According to r²SCAN, of the electrons alone, at long wavelengths, monoclinic K2Mg3Te4 [No. 6] has a linear birefringence of 0.135 and a refraction index of 2.143.

At the DFT-r2SCAN level, CuAl2-type Ta2Ni shows an orientationally averaged coefficient of linear thermal expansion αL at 300 K from fully quasiharmonic r²SCAN calculations of 6.4 10⁻⁶/K, a degree of cancellation of the positive thermal expansivity contribution by negative-γ phonon modes at T = 300 K (r2SCAN meta-GGA) of 0.00 % and a thermal stress coefficient on Si (CTE from r2SCAN) of 1.36 MPa/K.

At the r²SCAN+rVV10 level, monoclinic TaSb2 [No. 12] shows a net spin moment of 0.0 μ_B/atom.

At the DFT-r2SCAN level, orthorhombic Sc3Os2IrGe2B(011) [No. 38] shows a surface energy per unit area of 2.0 J m-2.

At the r²SCAN+U level, rhombohedral GeVO3 [No. 148] (temperature: 300) shows a four-phonon contribution to the total scattering rate of heat-carrying phonons at 300 K (BTE, r2SCAN+U) of 1.8 %, a mean free path at which the normalized cumulative κph reaches 0.5 at 300 K in r²SCAN+U BTE calculations of 89.1 nm and a Δκ_lat/κ_lat on full isotopic enrichment of every element (r2SCAN+U, 300 K) of 1.6 %.

According to DFT-r2SCAN, Hf4NbPtBi2 [I4/mcm] has a mass density of 14.01 g/cm³, a formation energy with respect to competing phases of 42 meV/atom, an atomization energy per atom of 5.71 eV atom⁻¹ and a density of states at the Fermi level of 0.70 per eV per atom.

According to DFT-r2SCAN, CuB6Se2 [C2/c] has an E_f of -0.2 eV atom⁻¹.

At the r²SCAN+D4 level, trigonal Y3C2 [No. 164] shows an elastic shear modulus of 30 GPa and an E of 76 GPa.

At the DFT-PBEsol level, hexagonal Y2Tc3Rh [No. 194] shows an E_f of -0.3 eV atom⁻¹.

According to r²SCAN+DMFT at 600 K, NaNi4O5 [P-1] (double counting: following, bands: r2scan, kelvin: 600) has a resistivity change with the assumed scattering rate scaled by 0.1 of 6 % and a paramagnetic DMFT electronic thermal conductivity at 600 K of 2.0 W/mK.

According to DFT-PBEsol, Pr2CuSn4 [Pnma] has a mass density of 7.83 g/cm³ and a density of states at the Fermi level of 0.34 per eV per atom.

According to G0W0@r²SCAN, monoclinic ordered CdGeAs0.5P1.5 [No. 7] has a hole Fermi-surface complexity factor from one-shot GW of 1.3, a hole mass mh at the G_0W_0 level (min. over directions) of 0.20 m_0, a G₀W₀ quasiparticle hole mass in the direction of largest mass of 1.11 m_0, an assured Fermi surface complexity factor for holes from G0W0 of 1.3 and an assured hole DOS mass mdh from single-shot GW of 0.50 m_0.

According to DFT-HSE06, tetragonal Pb4MnTi3O12 [No. 107] (carriers: holes) (remark: without spin-orbit coupling) has a smallest HSE06-calculated vertical energy distance from the hole band to the next band near the VB edge of 0.00 eV.

According to Boltzmann equation in r²SCAN+rVV10, with Ir's mass set to 58.9, orthorhombic IrAsS [No. 29] (temperature: 300, mass of: Ir, mass: 58.9) has an off-diagonal share of the phonon thermal conductivity at 300 K from r2SCAN Boltzmann transport with one atomic species assigned a different mass of 0.22 %, a four-phonon contribution to the total scattering rate of heat-carrying phonons at 300 K with one element's mass modified (BTE, r2SCAN) of 2.2 %, a phonon MFP at 50% κL accumulation at 300 K from the r2SCAN BTE with the atomic mass of one element modified of 155.5 nm, a κph,a (300 K, r2SCAN BTE, modified mass for one atomic species) of 42.24 W/mK, a b-axis lattice thermal conductivity at 300 K (BTE, r2SCAN) with the atomic mass of one element changed of 40.18 W/mK and a κL along c at 300 K (r2SCAN BTE, mass of one atomic species changed) of 47.03 W/mK.

At the DFT (LDA) level, orthorhombic Li3UF6 [No. 63] (compare: mixture) shows a calculated LDA band gap of 0.00 eV.

According to DFT-r2SCAN, cubic Ni7Be [No. 225] has a net spin moment of 0.5 μ_B/atom.

According to DFT-HSE06, SbTe2 [P21/c] has a calculated direct band gap of 0.66 eV.

At the r²SCAN+U level, monoclinic K4ZnMnV4O14 [No. 12] shows an E_f of -2.3 eV atom⁻¹.

At the DFT-r2SCAN level, hexagonal Ba3WC3 [No. 173] (remark: the magnetic order is undecided) shows a net spin moment of 0.0 μ_B/atom.

According to DFT-r2SCAN, orthorhombic Y3N2 [No. 62] has an average volume per atom of 18 A^3/atom.

According to vdW-DF-cx, rhombohedral RhTe2 [No. 166] has an E_f of -0.3 eV atom⁻¹.

At the DFT-r2SCAN level, Mg2RhSi2 [C2/m] shows a line resistivity at 8 nm linewidth and 300 K (square cross-section, r2SCAN with any spin-orbit coupling correction) of 24.4 uOhm cm, a Drude relaxation time at 300 K (r2SCAN, with any spin-orbit correction) of 13.6 fs, a phonon-limited resistivity at 77 K from the Ziman formula (r2SCAN, including any spin-orbit correction) of 2.77 uOhm cm, a r2SCAN plasma energy including any spin-orbit correction of 4.06 eV, a (1/ρ)(dρ/dT) of the phonon-limited resistivity at 300 K in r2SCAN with any SOC correction of 0.388 % per K and a resistivity along the most resistive direction divided by that along the least resistive (r²SCAN, any spin-orbit correction included) of 2.78.

At the r²SCAN+rVV10 level, trigonal Pt2SiS6 [No. 162] shows an elastic shear modulus of 33 GPa and an E of 80 GPa.

At the r²SCAN, Reuss's bound at 300 K level, orthorhombic LiN [No. 62] shows a r2SCAN Reuss-averaged bulk modulus at 300 K of 60.7 GPa.